4H-silicon carbide, Pd substituting for Si, 4H polytype, charge -2, spin 1, on the hexagonal site of Si, about C3v symmetry, nucleus: C with 3 Si at 1.80 Å and 1 Pd at 2.14 Å, 2.14 Å from the atom with the most spin; DD-PBE0 on HSE06 geometries (remark: the ground state is unsure); carbon-13 contact hyperfine coupling: -3.65 MHz; dipolar part of the ¹³C hyperfine interaction, (A∥ − A_iso)/2: -0.43 MHz; Voronoi spin population of the atom: 0.032 electrons
cubic diamond (carbon), Cd at a substitutional site, charge -1, spin 1/2, about C3v symmetry, nucleus: C with 4 C at 1.52 to 1.55 Å, 5.38 Å from the atom with the most spin, mean of 3 alike; r2SCAN on HSE06 geometries (remark: in a test radical the isotropic part was over 25% off the all-electron value); carbon-13 contact hyperfine coupling: 10.4 MHz; dipolar part of the ¹³C hyperfine interaction, (A∥ − A_iso)/2: 1.36 MHz
HfO2 (space group Pca21), C on O's site next to F on O's site, charge 0, spin 1/2, on the O site with 3 Hf at a mean 2.10 Å and the O site with 4 Hf at a mean 2.18 Å, about C1 symmetry, nucleus: C with 4 Hf at 2.14 to 2.23 Å, part of the defect and with the most spin; HSE06 (remark: this charge is never the stable one; the electron may be partly the host's own); carbon-13 contact hyperfine coupling: 31.5 MHz; dipolar part of the ¹³C hyperfine interaction, (A∥ − A_iso)/2: 59.0 MHz; Voronoi spin population of the atom: 0.681 electrons; s contribution to the site's PAW-sphere spin magnetisation: 0.016 electrons; p-orbital spin population in the atom's PAW sphere: 0.342 electrons